Calculated properties

Compound	Space group	Case	Method	Remark	Result
Al_3 on F-terminated TiN(111), F filling every site of the next N layer	-	no reaction with the surface	r2SCAN+rVV10	this method missed its lab check; a lower flat form between the capping groups may have been missed; rests on an intact structure that is metastable against reacting with the surface; the flat form may be barely stable, or a saddle; an idealized termination	relative energy of the upright or heaped isomer with respect to the flat-lying isomer -0.19 eV
BN	F4̄3m	beryllium replacing boron neighboring a vacancy on the nitrogen sublattice, lowest-energy structure taken separately for each charge	HSE06 hybrid DFT	not checked against measurements	ΔV_rel (q = +2, EF = EV) 6.1 Å3; relaxation volume at charge +2, Fermi level at the bottom of the conduction band 7.2 Å3; ∂E^f/∂ε_biax, (001) plane, tensile ε > 0, q = +2, EF = VBM -240 meV/%; dE_f/dε for uniaxial stress ∥ [110] (ε > 0 in tension, q = +2, EF = E_VBM, min. over orientations) -159 meV/%; strain coefficient of the formation energy (tension positive) for uniaxial loading along [110] with free lateral relaxation, most positive over orientations, charge +2, Fermi level at EV -84 meV/%
gaseous Mo(CO)3(PMe3)	-	name: tricarbonyl(trimethylphosphine)molybdenum	binary-encounter-Bethe (BEB) theory on G0W0 levels//ωB97X-D3(BJ)	not checked against measurements	maximum total electron ionization cross section σ_max 30.0 Å²; electron kinetic energy at the ionisation cross-section peak (E_peak) 74 eV
sphalerite ZnSe	-	aluminum replacing zinc, [defect] = 1×10²⁰ cm⁻³, q = +1, ignoring scattering from mobile carriers	HSE06 (partly with r2SCAN force constants) + T-matrix and Boltzmann transport	the same calculation in r2SCAN missed its lab check on dopants that give free carriers; the defect's scattering is probably a little low	average phonon-defect scattering rate at 0.5 THz 0.012 ns⁻¹; average phonon-defect scattering rate at 1 THz 0.23 ns⁻¹; average phonon-defect scattering rate at 1.5 THz 2.3 ns⁻¹; average phonon-defect scattering rate at 2 THz 19 ns⁻¹; average phonon-defect scattering rate at 3 THz 57 ns⁻¹
glassy Y₂Si₂O₇	-	reaction Si-O + HF → Si-F + H-O of one molecule with one Si-O bond, attack on Si bonded to 4 O, cleaving one typical 1.64 Å bond to O that bridges 2 Si at 134°	r2SCAN+rVV10	a learned potential made the glass; other bonds change too; rough, as the saddle's unstable mode wasn't resolved; leaves out any barrier to the bond's final parting	ZPE correction to the TS energy (relative to the gas-phase molecule and the empty glass) 0.05 eV
ordered Mg₀.₅Zn₀.₅O	Pmc2₁	carbon interstitial, alloy with ordered site occupancies	r2SCAN with HSE06 band edges	a lower state may be missing; a charge may not be stable; the host's gap may be too narrow	charge-state transition level (2+/1+) referenced to the VBM 2.34 eV; charge-state transition level (2+/1+) under the CBM 1.52 eV
amorphous oxide of In and Ga in the atomic ratio 1:5	-	hydroxyl's O at interstitial H (charge +1)	r2SCAN with a full core hole	such values missed their lab check; a learned potential made the glass; some sites include a lasting rearrangement of the glass	O K-edge XAS centroid (528–548 eV, 1 eV broadening, calibrated to the measured ZnO peak, averaged over the 14 O sites bonded to 2 Ga) 539.73 eV; E_centroid (O K-edge XAS, 528–548 eV, 1 eV broadening, calibrated to expt. ZnO peak, avg. of the 5 sites bonded to 2 In + 1 Ga) 539.44 eV; E_centroid (O K-edge XAS, 528–548 eV, 1 eV broadening, calibrated to expt. ZnO peak, avg. of the 9 sites bonded to 1 In + 1 Ga) 539.65 eV; E_centroid (O K-edge XAS, 528–548 eV, 1 eV broadening, calibrated to expt. ZnO peak, avg. of the 4 sites bonded to 1 In + 2 Ga) 539.67 eV; mean shift of the O K-edge absorption onset relative to the same atom in the defect-free structure (32 sites) 1.72 eV; shift in the O K-edge onset energy relative to the same atom in the defect-free structure, lowest value among 32 sites 0.51 eV
amorphous In-Zn oxide (In:Zn = 1:1)	-	O atom (bonded to 1 In and 3 Zn; 3.42 Å from the defect) at interstitial H (charge +1; as a hydroxyl; nearest metals In at 2.4 Å, Zn at 2.4 Å, In at 2.7 Å, Zn at 2.7 Å and In at 2.7 Å)	r2SCAN meta-GGA	not checked against measurements; a learned potential made the glass; without the cell's charged background, about 0.2 eV higher per unit of positive charge; with the core hole its sign may differ	initial-state O 1s core-level binding energy shift relative to the O average in the defect-free film 0.49 eV; ΔEB(O 1s, initial state) with respect to the same site in the defect-free cell 0.15 eV
gas-phase reaction SiH₂Cl₂ + Si(CH₃)₃(N(CH₃)₂) → SiHCl₂N(CH₃)₂ + SiH(CH₃)₃	-	-	ωB97X-D3(BJ)	-	ΔS of reaction at 1 bar and 298 K 2.7 J/(mol K); zero-point energy correction to the reaction enthalpy 1.5 kJ/mol
wurtzite GaN	P63mc	P on N's site next to interstitial Be, charge +2, atom: Ga with 3 N at 1.89 to 2.03 Å, 1 P at 2.20 Å and 1 Be at 2.59 Å, 2.2 Å from the defect	r2SCAN ΔSCF	such values missed their lab check, which had only other elements	ΔEB(Ga 2p) relative to the perfect crystal 0.86 eV; initial-state component of the gallium 2p XPS chemical shift, referenced to the defect-free host 1.13 eV; ΔEB(Ga 2p) due to final-state effects (vs. the pristine host) -0.27 eV
o-ZrO₂ (Pca2₁, polar)	-	epitaxially strained to the (101) plane of the polar phase at -3% biaxial strain, in its own lowest-energy orientation	r2SCAN meta-GGA	not checked against measurements	minimum pseudocubic lattice parameter 4.920 Å; second-longest pseudocubic lattice parameter 5.093 Å; maximum pseudocubic lattice parameter 5.286 Å
prereaction complex for the ligand exchange MoH(O)₂Cl(g) + AlH₃(g) → MoH₂(O)₂(g) + AlH₂Cl(g)	-	multiplicity = 1	ωB97X-D3(BJ)	-	S_rel (298 K, 1 bar, separated reactants as zero) -150.6 J/(mol K); d(Mo–Al) of the additional bond between the reactants 2.82 Å; Mayer bond order of the additional Mo–Al bond between the two reactants 0.23; d(O–Al) of the additional bond between the reactants 1.92 Å; Mayer bond order of the additional O–Al bond between the two reactants 0.57; sum of Hirshfeld charges on the atoms of the first reactant 0.08 e
amorphous oxide with a metal composition of In:Ga:Zn = 2:3:1	-	Ga atom (bonded to 5 O; 3.85 Å from the defect) at an O vacancy holding one H (charge -1; as H on metal; the missing O was bonded to 1 In, 1 Ga and 1 Zn; nearest metals In at 1.8 Å, Zn at 2.1 Å, Ga at 2.3 Å, In at 3.2 Å and In at 3.3 Å)	r2SCAN meta-GGA	such values missed their lab check; a learned potential made the glass; it may ionize in a larger cell; metals trap two of the electrons, and in HSE06 such forms are almost never as stable as charge +1; includes a lasting rearrangement of the glass	⁷¹Ga quadrupole coupling constant (C_Q) -12.2 MHz; quadrupolar asymmetry 0.82
amorphous oxide of In and Ga in the atomic ratio 2:1	-	O atom (bonded to 3 Ga; 2.49 Å from the defect) at an O vacancy (charge 0; the missing O was bonded to 2 In and 1 Ga; nearest metals Ga at 1.7 Å, In at 1.9 Å, In at 2.4 Å, In at 3.0 Å and Ga at 3.1 Å)	r2SCAN meta-GGA	not checked against measurements; a learned potential made the glass; with the core hole its sign may differ	initial-state O 1s core-level binding energy shift relative to the O average in the defect-free film 0.36 eV; ΔEB(O 1s, initial state) with respect to the same site in the defect-free cell -0.10 eV
zircon-type HfSiO₄	-	titanium replacing hafnium neighboring a vacancy on the hafnium sublattice, charge -1, spin 1/2, about C1 symmetry, nucleus: O with 1 Si at 1.69 Å and 1 Hf at 2.36 Å, with the most spin	HSE06 hybrid DFT	this charge is never the stable one	¹⁷O A_iso -42.5 MHz; anisotropic ¹⁷O hyperfine coupling constant b (A∥ = a + 2b) -130 MHz; ¹⁷O quadrupolar coupling constant CQ -14.6 MHz; η_EFG 0.37; site spin magnetisation (Voronoi-cell integration) 0.874 electrons; PAW-sphere s spin population of the atom 0.012 electrons
amorphous oxide with a metal composition of In:Ga:Zn = 3:1:1	-	O atom (neighbours Ga at 1.83 Å (which has 4 O), Zn at 1.93 Å (4 O), In at 2.16 Å (5 O)), quenched structure 6, no defects, broadening of 1 eV, energy axis shifted so the ZnO peak matches experiment	LAK with a full core hole on r2SCAN geometries	not checked against measurements; a learned potential made the glass	O K-edge absorption cross section at the 1st of 2 peaks 0.91 Mb; O K-edge XAS intensity at the top of peak 2 of 2 (as a cross section) 0.89 Mb
amorphous oxide with a metal composition of In:Ga:Zn = 2:1:3	-	Zn atom (bonded to 4 O; 2.70 Å from the defect) at an O vacancy holding two H (charge 0; as two H on metals; the missing O was bonded to 3 In and 1 Zn; nearest metals In at 2.0 Å, In at 2.1 Å, Zn at 2.5 Å, In at 2.6 Å and Zn at 3.2 Å)	r2SCAN meta-GGA	not checked against measurements; a learned potential made the glass; with the core hole its sign may differ	initial-state Zn 1s core-level binding energy shift relative to the Zn average in the defect-free film 0.26 eV; ΔEB(Zn 1s, initial state) with respect to the same site in the defect-free cell 0.00 eV
clean Al(111) surface	-	F atom (in F3S, which has no bond to the surface; bonded to S; F-S 1.68 Å) of reacted SF6 (split into F3S (with no bond to the surface) and 3 × F (on Al)), surface coverage 0.91 nm⁻²	r2SCAN on r2SCAN+rVV10 geometries	other products may be lower	ground-state QTAIM charge of F -0.59 e
the reaction Si2Cl6* → SiCl2SiCl3* + Cl* on Si-terminated tetragonal MoSi2(112) precovered with 6.5 Cl per nm²	-	1.24 nm² cell	rev-vdW-DF2	this method missed its lab check on clean surfaces' barriers; the saddle has no imaginary mode on a rigid slab; the surface itself rearranges; the layer rearranges into a higher form than its reference, and a lower one may exist; may include a further rebuilding of the surface; the barrier may be too low, as DFT didn't follow the whole path	ETS relative to the gas-phase reactant 1.30 eV
Zr(NEtMe)4 adsorbed on fluorinated rutile SnO2(110), with 4.7 terminal F and 4.7 bridging F per nm²	-	molecular adsorption, coverage 0.58 nm⁻²	r2SCAN+rVV10	a lower structure may have been missed; at best metastable, as a reacted form is lower in r2SCAN+rVV10	shortest Zr-F bond length between adsorbate and surface 2.17 Å; largest change in d(Zr–N) from the free to the adsorbed molecule 0.304 Å; largest change in d(C–N) from the free to the adsorbed molecule 0.016 Å; largest change in d(C–H) from the free to the adsorbed molecule -0.015 Å
a regular As-As bond near the interface of Al2O3 on As-terminated In0.5Ga0.5As(001)	-	1.2 Å into the In0.5Ga0.5As from interface 1, the upper As-terminated (001) face of In0.5Ga0.5As against Al2O3, total charge 0, reaction: among the atoms of As-As + HCl, a step that breaks As-As and As-H and forms As-As and As-H	r2SCAN+rVV10	one path at one site in one model; a more direct path may be much lower; not checked against measurements	forward energy barrier 1.63 eV; backward barrier 2.39 eV
gaseous VCl3(OSiMe3)	-	name: trichloro(trimethylsiloxo)vanadium	ωB97M-V//ωB97X-D3(BJ)	-	vanadium 3d content of the orbital vacated by vertical electron removal 68 %; chlorine 3p content of the orbital vacated by vertical electron removal 24 %; proportion of the orbital vacated on vertical ionisation lying outside the occupied shells of the free atoms 4 %; RMS radius of the orbital vacated by vertical ionization 1.4 Å
ordered AlSb₀.₅As₀.₅	P4̄m2	molybdenum interstitial, alloy with ordered site occupancies	HSE06 hybrid DFT	a lower state may be missing; spin-orbit coupling matters here, and is left out; less sure for a partly filled d or f shell; a charge may not be stable; this method missed its lab check	charge-state transition level (2+/1+) referenced to the VBM 0.16 eV; charge-state transition level (2+/1+) under the CBM 1.18 eV
the reaction H2* + Cl* → HCl* + H* on Al-terminated Al3Ta(110) precovered with 8.6 Cl per nm²	-	1.4 nm² cell	rev-vdW-DF2	the layer has a lower arrangement that the search missed; the surface itself rearranges; may include a further rebuilding of the surface	r‡(H–H), breaking bond 1.26 Å; H-Cl bond length in the transition state (forming bond) 1.42 Å; abs(ν_imag) at the TS, rigid slab 475 cm-1; net Bader charge of the adsorbate at the transition state -0.89 e; change in forward activation energy on including zero-point energy 0.04 eV
SiH₃CH₃(ads) → CH₃(ads) + SiH₃(ads) on the Si-terminated (111) surface of NiSi₂ at a CH₂CHCH₂ precoverage of 5.2 nm⁻²	-	lateral cell area: 1.15 nm²	optB88-vdW//rev-vdW-DF2	the same calculation in rev-vdW-DF2 missed its lab check on clean surfaces' barriers; the layer has a lower arrangement that the search missed; the barrier may be too high, as the path starts above the reactants' lowest state; the layer rearranges into a higher form than its reference, and a lower one may exist; the search may have missed a lower arrangement of the layer; it binds differently on the clean surface	transition-state energy relative to that on the clean surface, both referenced to the gas phase 1.78 eV
C-type Y₂O₃	-	antimony replacing yttrium, Y sublattice position coordinated by 6 O atoms, mean separation 2.28 Å, total spin magnetization 0 μB (charge state 0), 1 μB (charge state -1), metastable state of the 0 defect	HSE06 hybrid DFT	one charge is never the lowest (negative U); from an extrapolated curve; such values missed their lab check	reorganization energy in charge state -1, from the optimized geometry of charge state 0 2.10 eV
oxidative attack of aqueous H₂O₂ on the Si–C bond of the Si(OSiH₃)(OH)₂-CH₃ cluster used to model a low-κ organosilicate	-	3 extra explicit H2O, [etchant] = 1 M, multistep oxidation pathway	ωB97M-V/SMD//B3LYP-D4	this method missed its lab check; probably too high, as this functional overestimates saddles with a long O-O bond	electronic energy of transition state 2 with respect to the isolated reactants, C-O formation, Si-C cleavage and O-O cleavage 107.2 kJ/mol
gaseous ZrH2F2	-	-	ωB97X-D3(BJ)	-	electric dipole moment 0.33 D
Ru(C2H5)Cp(CO)2 adsorbed on Ru(10-15) precovered with 8.9 CO per nm²	-	lateral cell area: 1.69 nm²	rev-vdW-DF2	-	Bader charge on the adsorbate (net) -0.43 e; change in surface work function after adsorption -1.02 eV; upper end of the adsorbate's harmonic vibrational spectrum 3195 cm-1
Ru solute occupying a host-atom site in the Σ5 (310)/[001] symmetric tilt GB of fcc Cu	-	GB coverage: 1 Ru/(0.20 nm²), loading: tension along the GB normal, T: 0 K, lateral lattice: fixed, bicrystal: 40 sites, min. width: 3.6 Å, GB spacing: 12 Å	r2SCAN meta-GGA	not checked against measurements; too small to tell from the scatter between runs	segregation-induced change in ideal GB tensile strength relative to the clean GB 6.7 %
parallel-aligned 2L GaS under interlayer sliding from AbbA-BccB to AbbA-CaaC stacking	-	biaxial strain ε = +2%, site order: bottom to top, uppercase = anion	rev-vdW-DF2	not checked against measurements	strained lattice constant a (fixed at the isolated layer's value at this strain) 3.672 Å; shift in the vacuum electrostatic potential step, Δ(V_above − V_below) 22.0 mV; switchable P_2D (half the absolute change in vertical dipole per area) 0.097 pC/m; ideal interlayer shear strength 307 MPa; single-layer 2D elastic constant C11 74.1 N/m; single-layer 2D elastic constant C12 14.3 N/m
bilayer of GaSe-type GaInSe2 (Se-In-Ga-Se from the bottom) on SnSe2 in AbC BaaB stacking	-	atomic planes listed from the bottom, A/B/C for anions, layers strained to share one in-plane unit cell	HSE06-D3(BJ) on r2SCAN+rVV10 geometries	not checked against measurements; sensitive to the layer spacing, which this method didn't relax	energy relative to AbC AccA stacking 10.08 meV per unit cell